Calculated properties

Rh(hfac)(CO)2 adsorbed on Rh(100), hfac: hexafluoroacetylacetonate by rev-vdW-DF2 -> shortest adsorbate-surface Rh-Rh bond length 2.69 angstrom, shortest C-Rh distance (adsorbate C, surface Rh) 1.95 angstrom, shortest O-Rh distance (adsorbate O, surface Rh) 2.07 angstrom, adsorbate Rh–C bond length 2.03 angstrom, longest carbon-oxygen bond length in the adsorbate 1.36 angstrom, longest rhodium-oxygen bond length in the adsorbate 2.23 angstrom